Computed values

formula  space group  case  functional  result
TlCuSe<sub>2</sub>  I-42d  -  G0W0 from r2SCAN  λ<sub>IMFP</sub> of electrons at an energy of 5 eV (G0W0) 1.3 nm; G0W0 hole lifetime at 2 eV 4.9 fs; inelastic scattering length of holes at 2 eV in the G0W0 approximation 0.53 nm
PbTaSe<sub>2</sub>  P-6m2  -  r2SCAN+rVV10  current spin polarisation (positive for majority spin) 0.00 %; rms Fermi velocity 6.29 10⁵ m/s; minimum plasma energy ħω_p over all directions 2.30 eV; ρλ product 21.8 10⁻¹⁶ Ω m²; ρ<sub>0λ</sub> along the optimal transport axis 17.0 10⁻¹⁶ Ω m²; worst-axis ρλ product 50.7 10⁻¹⁶ Ω m²
CdSiP2  I-42d  temperature: 300, mass of: P, mass: 74.9  Boltzmann equation in r2SCAN+rVV10, with P's mass set to 74.9  coherence fraction κ<sub>C</sub>/(κ<sub>P</sub> + κ<sub>C</sub>) at 300 K from r2SCAN BTE calculations with one element's mass modified 0.96 %; 4-phonon to total scattering rate ratio τ<sub>4ph</sub>⁻¹/τ<sub>tot</sub>⁻¹ for heat-carrying modes with one element's mass rescaled (phonon BTE, r2SCAN, 300 K) 10.7 %; mean free path Λ<sub>50</sub> at which the normalized cumulative κ<sub>lat</sub> reaches 0.5 (r²SCAN BTE, one element's mass modified, T = 300 K) 302.9 nm; lattice thermal conductivity along the a axis at 300 K from the Boltzmann transport equation in r2SCAN with the atomic mass of one element changed 12.29 W/(m K); κ<sub>l</sub>,b (300 K, BTE, r2SCAN, mass substitution on one element) 12.29 W/(m K); c-axis lattice thermal conductivity at 300 K from the Boltzmann transport equation in r2SCAN with the atomic mass of one element altered 11.06 W/(m K)
ordered Mg<sub>0.5</sub>Hg<sub>0.5</sub>Te  R3m  -  an optimally tuned hybrid with spin-orbit coupling  calculated bandgap energy 1.12 eV
B2 ScCd  -  -  phonons alone in r2SCAN, at 300 K  r2SCAN electron mean free path at 300 K 6.7 nm
zinc-blende AlAs  F-43m  -  full matrix elements in PBEsol, on HSE06's bands  hole mobility calculated with full matrix elements 200 cm² V⁻¹ s⁻¹
Mg<sub>2</sub>BN<sub>2</sub>Br  C2/c  -  r2SCAN's bands fitted to HSE06's (with spin-orbit coupling)  electronic band gap used (HSE06 hybrid functional, spin-orbit effects included) 4.62 eV
AgIn<sub>3</sub>As<sub>2</sub>Te<sub>2</sub>  P-4m2  -  HSE06  atomic volume 31.2 A^3/atom
Zn<sub>2</sub>GeS<sub>4</sub>  I-42m  -  Boltzmann equation in r2SCAN  fraction of the phonon thermal conductivity carried by interband tunneling at 300 K (r2SCAN BTE) 0.65 %; κ<sub>L</sub>,max/κ<sub>L</sub>,min at 300 K (r2SCAN, BTE) 1.61; lowest principal lattice thermal conductivity at 300 K from the phonon Boltzmann equation with r2SCAN force constants 10.41 W/(m K); mean fractional phonon linewidth at T = 300 K from r²SCAN Boltzmann transport calculations 1.36 %; BTE-calculated mean phonon thermal conductivity κ<sub>ph</sub> at 300 K using the r²SCAN functional 12.54 W/(m K)
Sc4GeS2  Cmcm  -  r2SCAN+rVV10  E<sub>form</sub> -1.56 eV per atom
RuBe4  Cmcm  (021) surface  r2SCAN  γ<sub>surf</sub> 2.44 J/m^2
Nb4SiC2  Cmcm  -  r2SCAN  atomic volume 13.6 A^3/atom
Hg<sub>8</sub>Bi  P-1  (1-11)-oriented surface  r2SCAN+rVV10  γ<sub>surf</sub> 0.52 J/m^2
Ba<sub>4</sub>Ta<sub>2</sub>O<sub>9</sub>  P6<sub>3</sub>/m  -  r2SCAN  mass density 6.59 g cm⁻³; E<sub>compound</sub> − E<sub>competing</sub> phases -15 meV/atom; atomization energy per atom 6.52 eV per atom
W<sub>4</sub>Mo<sub>5</sub>  I4/mmm  (211)-oriented surface  r2SCAN  workfunction 4.29 eV
Ca3FeRhO6  R-3c  -  r2SCAN  bulk elastic modulus 136 GPa
Zr<sub>3</sub>InC  Pm-3m  -  r2SCAN  mass density 6.97 g cm⁻³; atomization energy per atom 6.06 eV per atom; N(E<sub>F</sub>) 0.453 per eV per atom
CaV3O8  C2/m  -  r2SCAN+U  bulk elastic modulus 70 GPa
MgRhSb  F-43m  (110)-oriented surface  r2SCAN  workfunction 4.17 eV
Hf<sub>3</sub>GeO<sub>8</sub>  I-42m  -  r2SCAN  magnetization M 0.00 Bohr magnetons per atom
Ti<sub>2</sub>SnO<sub>6</sub>  P-31m  -  r2SCAN  mass density 5.33 g cm⁻³; E<sub>compound</sub> − E<sub>competing</sub> phases 45 meV/atom; atomization energy per atom 6.09 eV per atom
Ho<sub>2</sub>Mo<sub>2</sub>C<sub>3</sub>  C2/m  (001)-oriented surface  r2SCAN  γ<sub>surf</sub> 1.95 J/m^2
NbMn2  P63/mmc  -  r2SCAN+DMFT at 600 K with a fixed double counting  relative change in ρ at one-tenth of the assumed scattering rate 27 %; κ<sub>e</sub>(600 K) from paramagnetic DMFT 15.6 W/(m K)
SrMgGa4  P6/mmm  -  r2SCAN, from the Fermi surface  directionally averaged Drude plasma energy 6.56 eV